crystal, space group, theory, powder SHG coefficient [pm/V], maximum SHG coefficient d for parallel pump and harmonic polarizations [pm/V], Miller's ratio [pm/V]
Ta2Bi2SrO9, Aea2, DFT-r2SCAN, 4.19, 6.85, 0.060